[HSE06+D3] CuAuC8N6 (Cm, no. 8): mean distance from Cu to its 3 nearest neighbours = 1.910 Å, mean distance from Au to its 3 nearest neighbours = 2.138 Å